DFT results

amorphous InGaZnO4, O atom (bonded to 3 Ga; 3.01 Å from the defect) at interstitial H (charge -1; as H on metal; nearest metals Zn at 1.6 Å, In at 1.9 Å, Zn at 2.6 Å, Ga at 3.0 Å and In at 3.3 Å)
functional: r²SCAN
remark: not checked against measurements; a learned potential made the glass; usually not the lowest form at this charge; without the cell's charged background, about 0.2 eV higher per unit of positive charge; with the core hole its sign may differ
initial-state O 1s core-level shift (CLS) from the mean O binding energy in the defect-free film: 0.63 eV
initial-state O 1s core-level shift (CLS) from the same atom's binding energy in the pristine structure: -0.10 eV